PET-MAD-S 1.6 (machine-learned potential) gives Zr₃RhSi₃Ge₂ in P6̄2m a formation energy per atom of -0.58 eV/atom.
PET-MAD-S 1.6 (machine-learned potential) gives TiRu₂P₂ in I4/mmm a frequency of the lowest Γ-point optical mode (negative values denote imaginary frequencies) of 100.7 cm⁻¹.
M06-SX gives Zn3SSe2 in P3m1 a calculated min. direct gap of 2.678 eV.
HISS predicts that Pd2AgSb in Fm-3m has a density of states within about 0.2 eV of the Fermi energy of 0.320 states/eV per atom and a mean Fermi velocity ⟨v_F⟩ of 10.14 10⁵ m/s.
DD-r²SCANH predicts that LaSbS₂F₂ in Pmn2₁ has a calculated min. direct gap of 3.037 eV.
r²SCAN+SOC predicts that TiNb₂RuN₂ in Imm2 (with the lattice vectors of TiMo₂RuN₂) has a calculated band-gap energy of 0.00 eV.
revTPSS gives half-Heusler ZrRuTe a formation energy per atom of -0.69 eV/atom.
DFT-PBEsol predicts that CsSrCO₃F in P6̄m2 ((112̄0) in-plane biaxial strain of -0.75%) has a volume per atom of 17.1 Å³/atom.
DFT-r2SCAN gives Ba₂CaPbTe₄ in P2/m a theoretical density of 5.532 g/cm^3, a mean nearest-neighbour distance of 3.326 angstrom, a unit-cell parameter a of 8.273 angstrom, a cell parameter along the b axis of 4.781 angstrom, a c-axis lattice parameter of 8.305 angstrom and a conventional-cell β of 109.4 °.
DFT-HSE06 predicts that scandium orthoaluminate (ScAlO₃) in P2₁/m has a unit-cell parameter a of 5.155 angstrom, a cell parameter along the b axis of 3.234 angstrom, a c-axis lattice parameter of 7.428 angstrom, a theoretical density of 3.371 g/cm^3, a mean nearest-neighbour distance of 1.846 angstrom and a conventional-cell β of 107.4 °. In experiments on ScAlO3 (perovskite, Pnma), the density is 4.28 g/cm³.
DFT-r2SCAN gives K₂SbO₃F in I4mm a m_h* (harmonic average over directions) of 1.327 mₑ.
DFT-r2SCAN predicts that ZnPbP₂ in P4̄m2 (with the lattice vectors of ZnSnP₂) has a mean nearest-neighbour distance of 2.395 angstrom and an average Pb-site bond length (4 nearest neighbors) of 2.567 angstrom.
optB88-vdW gives NaRa2O6Br in Fm-3m a volume per atom of 14.8 Å³/atom.
PET-OMat-S (machine-learned potential) gives Sc₃NiGa₂Al₃ in P6̄2m a formation energy per atom of -0.67 eV/atom.
DFT-PBEsol predicts that Sr3CuAg2As3 in R32 (at 2 GPa) has a frequency of the lowest Γ-point optical mode (negative values denote imaginary frequencies) of 69.83 cm⁻¹.
GFN1-xTB (tight binding) predicts that ordered Ge₀.₂₅Si₀.₇₅ in Cmcm has a volume per atom of 22.6 Å³/atom.